clean Si(001)-2×1 capped by two atomic layers of Ge, neutral Ge atom on Si's site, slab model with a 2.36 nm² lateral cell
functional: rev-vdW-DF2//r2SCAN+rVV10
remark: r2SCAN+rVV10 missed its lab check
third-layer segregation energy between the dimer rows, referenced to the ninth layer, negative if favourable: -0.06 eV
third-layer segregation energy under a dimer row, referenced to the ninth layer, negative if favourable: -0.05 eV
energy change on moving the atom from the ninth to the fourth layer, between dimer rows: -0.03 eV
ΔE(9→4) under a dimer row, negative when favorable: 0.02 eV
segregation energy from layer 9 to layer 6, negative if favorable: 0.00 eV

clean Si(001)-2×1 whose outermost atomic layer is Sb, neutral C atom on Si's site, slab model with a 2.36 nm² lateral cell
functional: r2SCAN+rVV10
remark: this method missed its lab check
third-layer segregation energy between the dimer rows, referenced to the ninth layer, negative if favourable: 0.29 eV
third-layer segregation energy under a dimer row, referenced to the ninth layer, negative if favourable: -0.67 eV
energy change on moving the atom from the ninth to the fourth layer, between dimer rows: 0.17 eV
ΔE(9→4) under a dimer row, negative when favorable: -0.43 eV
segregation energy from layer 9 to layer 6, negative if favorable: -0.04 eV

clean Si(001)-2×1 capped by two atomic layers of Ge, neutral P atom on Si's site, slab model with a 2.36 nm² lateral cell
functional: r2SCAN+rVV10
remark: this method missed its lab check; may include the trapping of the dopant's carrier
third-layer segregation energy between the dimer rows, referenced to the ninth layer, negative if favourable: -0.09 eV
third-layer segregation energy under a dimer row, referenced to the ninth layer, negative if favourable: -0.56 eV
energy change on moving the atom from the ninth to the fourth layer, between dimer rows: -0.15 eV
ΔE(9→4) under a dimer row, negative when favorable: -0.41 eV
segregation energy from layer 9 to layer 6, negative if favorable: -0.15 eV

clean Si(001)-2×1 capped by two atomic layers of Ge, neutral C atom on Si's site, slab model with a 2.36 nm² lateral cell
functional: HSE06-D3(BJ)//r2SCAN+rVV10
remark: r2SCAN+rVV10 missed its lab check
third-layer segregation energy between the dimer rows, referenced to the ninth layer, negative if favourable: 0.38 eV
third-layer segregation energy under a dimer row, referenced to the ninth layer, negative if favourable: -0.35 eV
energy change on moving the atom from the ninth to the fourth layer, between dimer rows: 0.08 eV
ΔE(9→4) under a dimer row, negative when favorable: -0.54 eV
segregation energy from layer 9 to layer 6, negative if favorable: -0.06 eV

hydrogen-terminated Si(001)-2×1 surface, neutral S atom on Si's site, slab model with a 2.36 nm² lateral cell
functional: RPBE//r2SCAN+rVV10
remark: r2SCAN+rVV10 missed its lab check
third-layer segregation energy between the dimer rows, referenced to the ninth layer, negative if favourable: 0.12 eV
energy change on moving the atom from the ninth to the fourth layer, between dimer rows: 0.03 eV
ΔE(9→4) under a dimer row, negative when favorable: 0.05 eV
segregation energy from layer 9 to layer 6, negative if favorable: -0.01 eV
segregation energy from the ninth atomic layer to the top atomic layer, with that site's H gone to the gas as ½ H2 (negative if favourable): -1.21 eV